DFT results

According to r2SCAN+U, Mg2MnO6W [R3] (at 300 K) has a frequency below which heat is carried in 100 nm grains (50%) of 79 cm-1 and a frequency below which heat is carried in 100 nm grains (90%) of 181 cm-1. According to r2SCAN+U+rVV10, Cl6CrIn [C2] (at 300 K) has a frequency below which heat is carried in 100 nm grains (50%) of 47 cm-1 and a frequency below which heat is carried in 100 nm grains (90%) of 91 cm-1. According to r2SCAN, InAl2N3 [Cmc21] (at 600 K) has a frequency below which heat is carried in 100 nm grains (50%) of 115 cm-1 and a frequency below which heat is carried in 100 nm grains (90%) of 378 cm-1. At the r2SCAN level, CuO6PtSr3 [C2/c] (at 300 K) shows a frequency below which heat is carried in 100 nm grains (50%) of 72 cm-1 and a frequency below which heat is carried in 100 nm grains (90%) of 185 cm-1. At the r2SCAN level, Al2Ru [I4/mmm] (at 300 K) shows a frequency below which heat is carried in 100 nm grains (50%) of 160 cm-1 and a frequency below which heat is carried in 100 nm grains (90%) of 318 cm-1. According to r2SCAN, KCu2VS4 [Ama2] (at 300 K) has a frequency below which heat is carried in 100 nm grains (50%) of 42 cm-1 and a frequency below which heat is carried in 100 nm grains (90%) of 143 cm-1. At the r2SCAN+U level, nickel metasilicate [C2/c] (at 600 K) shows a frequency below which heat is carried in 100 nm grains (50%) of 111 cm-1 and a frequency below which heat is carried in 100 nm grains (90%) of 497 cm-1. According to r2SCAN, barium gallate [Cmc21] (at 600 K) has a frequency below which heat is carried in 100 nm grains (50%) of 46 cm-1 and a frequency below which heat is carried in 100 nm grains (90%) of 201 cm-1. According to r2SCAN, Ca2N3P [Cmce] (at 300 K) has a frequency below which heat is carried in 100 nm grains (50%) of 114 cm-1 and a frequency below which heat is carried in 100 nm grains (90%) of 357 cm-1. At the r2SCAN+rVV10 level, P2Se6Sn [R3] (at 300 K) shows a frequency below which heat is carried in 100 nm grains (50%) of 37 cm-1 and a frequency below which heat is carried in 100 nm grains (90%) of 104 cm-1. At the r2SCAN+rVV10 level, Mn2HfTe4 [C2/m] (at 600 K) shows a frequency below which heat is carried in 100 nm grains (50%) of 42 cm-1 and a frequency below which heat is carried in 100 nm grains (90%) of 108 cm-1. At the r2SCAN+U level, low-temperature NaO6Si2Ti pyroxene (at 300 K) shows a frequency below which heat is carried in 100 nm grains (50%) of 112 cm-1 and a frequency below which heat is carried in 100 nm grains (90%) of 361 cm-1. According to r2SCAN, AuGeP [C2] (at 300 K) has a frequency below which heat is carried in 100 nm grains (50%) of 63 cm-1 and a frequency below which heat is carried in 100 nm grains (90%) of 99 cm-1. At the r2SCAN level, BaTaF7 [P21/m] (at 300 K) shows a frequency below which heat is carried in 100 nm grains (50%) of 53 cm-1 and a frequency below which heat is carried in 100 nm grains (90%) of 475 cm-1. According to r2SCAN, clinopyroxene CaGe2O6Zn (at 300 K) has a frequency below which heat is carried in 100 nm grains (50%) of 79 cm-1 and a frequency below which heat is carried in 100 nm grains (90%) of 252 cm-1. At the r2SCAN+U level, mullite-type LaMn2O5 (at 300 K) shows a frequency below which heat is carried in 100 nm grains (50%) of 84 cm-1 and a frequency below which heat is carried in 100 nm grains (90%) of 252 cm-1. According to r2SCAN, Mg2MoO4(SeO3) [P21] (at 600 K) has a frequency below which heat is carried in 100 nm grains (50%) of 51 cm-1 and a frequency below which heat is carried in 100 nm grains (90%) of 354 cm-1. According to r2SCAN, Ca2FP [Pmmn] (at 600 K) has a frequency below which heat is carried in 100 nm grains (50%) of 108 cm-1 and a frequency below which heat is carried in 100 nm grains (90%) of 233 cm-1. According to r2SCAN+U, AgCo2F6 [P-1] (at 300 K) has a frequency below which heat is carried in 100 nm grains (50%) of 68 cm-1 and a frequency below which heat is carried in 100 nm grains (90%) of 223 cm-1. At the r2SCAN level, tin niobate [R3m] (at 300 K) shows a frequency below which heat is carried in 100 nm grains (50%) of 95 cm-1 and a frequency below which heat is carried in 100 nm grains (90%) of 409 cm-1. According to r2SCAN, Ba4Hf3TiO12 [Amm2] (at 300 K) has a frequency below which heat is carried in 100 nm grains (50%) of 120 cm-1 and a frequency below which heat is carried in 100 nm grains (90%) of 321 cm-1. According to r2SCAN, Er3S6Sm [P21/m] (at 600 K) has a frequency below which heat is carried in 100 nm grains (50%) of 53 cm-1 and a frequency below which heat is carried in 100 nm grains (90%) of 110 cm-1. At the r2SCAN+U level, Mg6ZnVO8 [P4/mmm] (at 300 K) shows a frequency below which heat is carried in 100 nm grains (50%) of 202 cm-1 and a frequency below which heat is carried in 100 nm grains (90%) of 382 cm-1. At the r2SCAN level, HfO4Sn [Cmmm] (at 600 K) shows a frequency below which heat is carried in 100 nm grains (50%) of 110 cm-1 and a frequency below which heat is carried in 100 nm grains (90%) of 287 cm-1.